Simulation summary

B3LYP-D4/C-PCM run on second transition state in the aqueous cleavage of the B-O bond of B(OH)2-OB(OH)2 (a cluster model of B2O3) by acid hydrolysis with H3O⁺, 3 further explicit waters, etchant at 1 mol/L, associative path; at this point: H transfer finished: interatomic distance r(B-O) for the bond to the departing group = 1.540 Å, absolute value of the imaginary frequency = 543 1/cm